First-principles data

intermetallic MoCr5 in Cmmm, #65 | DFT (PBEsol) | density of states within about 0.2 eV of the Fermi energy 0.698 states/eV per atom
intermetallic Hf5Zn2Al in I4/mmm, #139, cell parameters taken from Ti5Zn2Al | DFT (PBEsol) | density of states within about 0.2 eV of the Fermi energy 0.681 states/eV per atom | Voigt–Reuss–Hill shear modulus 79.72 GPa | modulus of elasticity (Hill average) 213.6 GPa | C11 292.2 GPa | C12 183.7 GPa | C13 192.6 GPa
VTe2 (vanadium telluride) in P63mc, #186 | DFT-LDA | density of states within about 0.2 eV of the Fermi energy 0.944 states/eV per atom | maximum site-projected spin moment 0.000 μB | spin polarization near the Fermi level -0.98 %
TaTi2Se6 (tantalum titanium selenide) in C2/m, #12, (001) biaxial strain, ε = -1.2% | optB86b-vdW | density of states within about 0.2 eV of the Fermi energy 0.442 states/eV per atom
ZrLiGe in I4/mmm | HSE06 hybrid DFT | density of states within about 0.2 eV of the Fermi energy 0.282 states/eV per atom
rock-salt CoO in Fm-3m | DFT-LDA (remark: not the ground state) | density of states within about 0.2 eV of the Fermi energy 1.989 states/eV per atom | mean Fermi speed 1.555 10⁵ m/s | spin polarization near the Fermi level -67.57 % | maximum site-projected spin moment 2.198 μB [expt.: ordered moment = 3.8 μB (NaCl type, for Co, extrapolated to 0 K)]
MnPt2Ni3 in Pmmm, at 4 GPa | TM | density of states within about 0.2 eV of the Fermi energy 1.074 states/eV per atom | spin polarization near the Fermi level -26.96 % | maximum site-projected spin moment 3.456 μB
intermetallic NpMn2 in Fd-3m, #227 | r2SCAN+SOC | density of states within about 0.2 eV of the Fermi energy 1.131 states/eV per atom | maximum site-projected spin moment 1.838 μB | largest absolute orbital contribution to an atom's magnetic moment 0.035 μB [expt.: NpMn2 (cubic Laves phase (MgCu2 type), Fd-3m): ordered moment = 0.3 μB (for Np, neutron diffraction or Mössbauer)]
NiAs-type NbS | r2SCAN+rVV10 | density of states within about 0.2 eV of the Fermi energy 0.656 states/eV per atom | mean Fermi speed 5.570 10⁵ m/s
Pb2CdNSb in P4/mmm | PBEsol+SOC | density of states within about 0.2 eV of the Fermi energy 0.331 states/eV per atom
MgInSnP (magnesium indium tin phosphide) in P4mm, #99 | DFT (PBEsol) | density of states within about 0.2 eV of the Fermi energy 0.357 states/eV per atom | mean Fermi speed 6.139 10⁵ m/s | C11 67.00 GPa | C12 47.80 GPa | C13 15.24 GPa | C33 12.58 GPa
intermetallic FeTa2Ga2 in P4/mbm, #127 | MS-PBEl | density of states within about 0.2 eV of the Fermi energy 0.414 states/eV per atom | spin polarization near the Fermi level 16.63 % | maximum site-projected spin moment 2.198 μB
intermetallic NbTa in Cmmm, #65, cell parameters taken from NbMo | MS2 | density of states within about 0.2 eV of the Fermi energy 1.307 states/eV per atom | mean Fermi speed 5.731 10⁵ m/s
Sr2PdLiAs2 in P-6m2, +1% uniaxial strain along [010] | HSE06 hybrid DFT | density of states within about 0.2 eV of the Fermi energy 0.194 states/eV per atom
In4AlN3As2 in Cm, #8, +2% [010] uniaxial strain | DFT-LDA | density of states within about 0.2 eV of the Fermi energy 0.068 states/eV per atom
B4NP2Sb in P3m1 | r2SCAN+rVV10 | density of states within about 0.2 eV of the Fermi energy 0.109 states/eV per atom